{"formula": "CH3C(CH2)NC(CH2)NC(CH2)CH3* → CH3C(CH)NC(CH2)NC(CH2)CH3* + H* step on the (001) face of Al/Cu-terminated η2-CuAl, indexed with b < c < a", "xc": "harmonic transition-state theory on rev-vdW-DF2", "remark": "this method missed its lab check on barriers", "log10 of the forward rate constant in s⁻¹ (200 °C)": 4.1, "log10 of the forward rate constant in s⁻¹ (300 °C)": 5.7, "log10 of the forward rate constant in s⁻¹ (400 °C)": 6.9, "log10 of the backward rate constant in s⁻¹ (300 °C, per site at unit coverages)": 4.7}
{"formula": "4H-carborundum", "sg": "P63mc", "case": "beryllium–boron defect pair (Be_Si–B_C), 4H polytype, charge -2, spin 1/2, on the hexagonal site of Si and the quasi-cubic site of C, about Cs symmetry, nucleus: Si with 3 C at 1.89 to 1.91 Å and 1 B at 1.91 Å, 1.91 Å from the atom with the most spin, mean of 2 alike", "xc": "DD-PBE0 on HSE06 geometries", "net spin on the atom (in its Voronoi cell) [electrons]": 0.020}
{"formula": "amorphous In-Ga-Zn-O (In:Ga:Zn = 1:1:2)", "case": "O atom (neighbours Zn at 1.98 Å (which has 4 O), Zn at 2.00 Å (4 O), In at 2.15 Å (5 O), In at 2.25 Å (6 O); 2.56 Å from the defect) at an O vacancy (charge 0; the missing O was bonded to 1 In and 2 Zn; nearest metals Zn at 1.6 Å, Zn at 1.6 Å, In at 2.1 Å, Zn at 2.8 Å and In at 3.0 Å)", "xc": "HSE06 ΔSCF on r2SCAN geometries", "remark": "not checked against measurements; a learned potential made the glass", "core-level O 1s binding-energy shift (relative to its element's mean in the defect-free film) [eV]": -0.68}
{"formula": "Ag/Al(100), single adatom at a close-packed step", "xc": "r2SCAN+rVV10", "remark": "this method missed its lab check on metal adatoms", "adsorption energy at the step's foot, from the free atom (negative if bound) [eV]": -3.093}
{"formula": "clean Si-Co-Si trilayer-terminated CoSi2(111)", "case": "C atom (bonded to 3 H and O; one of 4 alike) of intact adsorbed Ti(OMe)4, coverage 0.91 per nm²", "xc": "r2SCAN on r2SCAN+rVV10 geometries", "Bader charge of C (ground state) [e]": 0.41, "Bader charge of C (with the core hole, counting its charge) [e]": -0.65, "adsorbate's gain of Bader electrons with the core hole (which overstates the charge transfer)": 0.58, "range of the initial-state C 1s shifts over the like atoms (highest less lowest) [eV]": 0.14}
{"formula": "F-loss channel forming NbCl4⁻ in DEA to gaseous NbFCl4", "xc": "CCSD(T)//ωB97X-D3(BJ)", "remark": "not checked against measurements; some of this molecule's thresholds have a large triples correction", "thermochemical threshold energy at 0 K [eV]": 1.97}
{"formula": "amorphous Ga-Zn oxide (Ga:Zn = 1:2)", "case": "O atom (of a hydroxyl; neighbours Ga at 1.94 Å (which has 4 O), Zn at 2.04 Å (4 O), Zn at 2.18 Å (2 O); H at 1.005 Å; 1.01 Å from the defect) at interstitial H (charge -1; as a hydroxyl; nearest metals Ga at 2.5 Å, Zn at 2.6 Å, Zn at 2.7 Å, Zn at 2.8 Å and Ga at 2.8 Å)", "xc": "HSE06 ΔSCF on r2SCAN geometries", "remark": "a learned potential made the glass; metals trap two of the electrons, and in HSE06 such forms are almost never as stable as charge +1; without the cell's charged background, about 0.2 eV higher per unit of positive charge", "core-level O 1s binding-energy shift (relative to its element's mean in the defect-free film) [eV]": 1.51}
{"formula": "amorphous Ga-Zn mixed oxide with a molar Ga-to-Zn ratio of 1:1", "case": "O atom (bonded to 2 Ga and 1 Zn; 2.49 Å from the defect) at interstitial H (charge -1; as H on metal; nearest metals Zn at 1.6 Å, Ga at 2.1 Å, Ga at 2.4 Å, Zn at 3.0 Å and Zn at 3.1 Å)", "xc": "LAK on r2SCAN geometries", "remark": "such values missed their lab check; a learned potential made the glass; usually not the lowest form at this charge", "quadrupole coupling C_Q of ¹⁷O [MHz]": 4.59}
{"formula": "elementary step (CH3)2NNH2* ⟶ CH3N(CH2)NH2* + H* on a Rh(111) surface precovered with hexafluoroacetylacetonate at 1.3 nm⁻²", "case": "1.57 nm² cell, hfac: hexafluoroacetylacetonate", "xc": "RPBE//rev-vdW-DF2", "remark": "the clean surface's cell may differ in width", "energy of the transition state less that on the clean surface, both relative to the gas [eV]": -0.33}
{"formula": "reaction HfCp(NH)Cl3* → Hf(HCl)CpNCl2* on Hf/N-terminated HfN(100)", "xc": "harmonic transition-state theory on rev-vdW-DF2", "remark": "this method missed its lab check on barriers; an adsorbate's ring lies on the surface, and has nearly left its metal; probably too high; no saddle, and the path may rise further", "log10 of the backward rate constant in s⁻¹ (300 °C)": 9.7}
{"formula": "SiH3SiH2* → SiH3* + SiH2* on Cl-precovered, Si-terminated Mo3Si(110) (4.4 Cl/nm²)", "case": "1.35 nm² cell", "xc": "harmonic transition-state theory on RPBE//rev-vdW-DF2", "log10 of the backward rate constant in s⁻¹ (300 °C, per site at unit coverages)": 6.0}
{"formula": "ordered PbZr0.5Ti0.5O3", "sg": "R3m", "case": "rhenium substitutional on zirconium", "xc": "r2SCAN with HSE06 band edges", "remark": "a charge may not be stable", "zero phonon line (electron capture at charge +3) [eV]": 1.97, "relaxation energy (electron capture at charge +3) [eV]": 0.72, "mean phonon energy (electron capture at charge +3) [meV]": 78, "classical barrier to nonradiative capture (electron capture at charge +3) [eV]": 0.54, "emission width at 300 K (electron capture at charge +3) [eV]": 0.59}
{"formula": "Pca21 ZrO2 with Se replacing 1.56% of the anions", "case": "stress-free, Zr32O63Se cell, uniform polarization reversal with the polar and spacer layers swapping roles", "xc": "DFT (LDA)", "remark": "the same calculation in r2SCAN+rVV10 missed its lab check; real films switch at far lower fields", "intrinsic coercive field from the path's steepest slope (forward) [MV/cm]": 11.5, "intrinsic coercive field from the path's steepest slope (backward) [MV/cm]": 8.2}
{"formula": "amorphous CaMgSi2O6", "case": "one H2 molecule, at one cell's bottleneck, in a ring of 1 Mg, 4 Si and 5 O atoms, centred 1.88 Å from the nearest atom of the undisturbed glass, closest contact H to Mg 1.98 Å", "xc": "r2SCAN on r2SCAN+rVV10 geometries", "remark": "not checked against measurements; a learned potential made the glass; bonds of the glass change; a lower path may be missing", "barrier to permeation (highest point of the easiest path through the glass, relative to the free gas) [eV]": 1.07, "barrier to diffusion (highest point of the easiest path through the glass, relative to the lowest site) [eV]": 0.95}
{"formula": "substrate-free ZrO2 film with a thickness of 6 cation layers, cut parallel to the (100) plane of the polar Pca21 crystal", "case": "polar axis c, 1×2 cell, bare, doped with 1 Ta for Zr and 1 N for O per 51 Å² cell, dopants in the second cation layer", "xc": "r2SCAN+rVV10", "remark": "not checked against measurements; the doped film is only metastable", "mean effective coordination number of Ta": 5.4, "mean bond length of Ta [Å]": 1.994, "mean Bader charge of Ta [e]": 2.85, "mean number of cations bound to N": 4, "mean bond length of N [Å]": 2.190, "mean Bader charge of N [e]": -1.63}
{"formula": "the reaction H2O* → OH* + H* on Ir(111) precovered with 1.9 (MeCp) per nm²", "case": "1.61 nm² cell", "xc": "harmonic transition-state theory on RPBE//rev-vdW-DF2", "remark": "any barrier to entering the layer is left out", "log10 of the reaction probability per collision from the gas (300 °C, if the layer doesn't block it)": -9.8}
{"formula": "tantalum(III) nitride", "sg": "P-6m2", "case": "decohesion at a (10-10) layer of vanadium atoms substituting for tantalum, WC-type structure, 2.95 V per nm² or 1 per 4 primitive cells of the plane, neutral cell, cut between atomic planes 1.70 Å apart, with N outermost on one side and Ta on the other", "xc": "DFT (r2SCAN)", "remark": "r2SCAN probably overstates the clean faces' magnetism", "largest atomic magnetic moment (at a rigid opening of 0.65 Å) [μB]": 0.56, "largest atomic magnetic moment (at a rigid opening of 0.9 Å) [μB]": 1.53, "largest atomic magnetic moment (at a rigid opening of 1.4 Å) [μB]": 1.87, "largest atomic magnetic moment (at a rigid opening of 2.2 Å) [μB]": 1.94, "largest atomic magnetic moment (rigidly separated, far apart) [μB]": 1.89}
{"formula": "acac adsorbed on Al/Ru-terminated RuAl(110)", "case": "acac: acetylacetonate", "xc": "rev-vdW-DF2", "net Bader charge on the adsorbate [e]": -1.65, "work function change on adsorption (one adsorbate per 1.01 nm²) [eV]": -0.55, "highest harmonic wavenumber of the adsorbate [cm-1]": 3034}
{"formula": "isolated chromium adatom on Ru(0001) at full hydrogen coverage of the fcc hollows", "xc": "r2SCAN+rVV10", "distance to the nearest H atom (at the easiest hop's saddle) [Å]": 1.84, "height above the clean surface's outermost atom (at the easiest hop's saddle) [Å]": 1.14, "Bader charge (at the easiest hop's saddle) [e]": 0.82, "magnitude of its Hirshfeld spin moment (at the easiest hop's saddle) [μB]": 4.22}
{"formula": "crystalline GaAlAs2 (P-4m2) with 6.8×10²⁰ cm⁻³ of Cd impurities at 6.25% Al-site occupancy", "case": "ordered alloy, periodic array of neutral dopants, at the undoped r2SCAN lattice, no spin-orbit coupling", "xc": "HSE06 on r2SCAN geometries", "remark": "not checked against measurements", "shift of the valence band edge on doping (aligned at the host's cores) [eV]": 0.142, "spectral weight kept by the valence band edge [%]": 90, "share of the valence band edge on Cd [%]": 3.2, "shift of the conduction band edge on doping (aligned at the host's cores) [eV]": 0.034, "spectral weight kept by the conduction band edge [%]": 95, "share of the conduction band edge on Cd [%]": 0.2}
{"formula": "O vacancy near the interface of amorphous Al2O3 on monolayer MoS2", "case": "4.8 Å into the amorphous Al2O3 from interface 2, at a site bonded to 3 Al", "xc": "HSE06+D3(BJ)", "remark": "one site in one model; shallow levels aren't counted; a lower structure may be missing", "stable charge across the gap of monolayer MoS2 [e]": 2}
{"formula": "gas-phase dissociation RhCp(vtms) → RhCp + SiMe3(vinyl)", "case": "vtms: vinyltrimethylsilane", "xc": "ωB97M-V//ωB97X-D3(BJ)", "remark": "not checked against measurements", "bond dissociation energy at 0 K [eV]": 2.11}
{"formula": "wurtzite gallium mononitride", "sg": "P63mc", "case": "vacancy–manganese defect pair (V_Ga–Mn_Ga), charge +2, spin 5/2, about Cs symmetry, nucleus: N with 3 Ga at 1.93 to 1.94 Å, 5.13 Å from the atom with the most spin", "xc": "hybrid DFT (HSE06)", "remark": "a state with opposed spins is lower; the ground state is unsure", "principal ¹⁴N hyperfine value (smallest in size) [MHz]": -1.03, "principal ¹⁴N hyperfine value (middle in size) [MHz]": -1.09, "principal ¹⁴N hyperfine value (largest in size) [MHz]": 22.4, "core-polarization part of the isotropic ¹⁴N hyperfine coupling [MHz]": -7.98}
{"formula": "OH⁻ attack on a Si(OH)3-N(CH3)SiH3 cluster representing SiCN with Si–N bond rupture in aqueous medium", "case": "3 further explicit waters, etchant at 1 mol/L, associative path", "xc": "LC-ωPBE-D3(BJ)/SMD//B3LYP-D4", "remark": "this method missed its lab check", "Gibbs energy of the product complex relative to the separated reactants (25 °C) [kJ/mol]": -39.0}